Within DFT-r2SCAN, Ca6SnO8 (Fm-3m, No. 225) is found to have a surface oxygen vacancy formation energy of 4.03 eV.

Within DFT-r2SCAN, Y2MoO6 (P212121) (element: O) is found to have a surface oxygen vacancy formation energy of 4.25 eV.

Within r2SCAN+U, NiO (Fm-3m) is found to have a surface oxygen vacancy formation energy of 4.76 eV.

Fe2GeO5 (P-1, No. 2) (element: O, u: Fe 4) was studied in r2SCAN+U with 4 eV on Fe, where its surface oxygen vacancy formation energy equals 1.99 eV.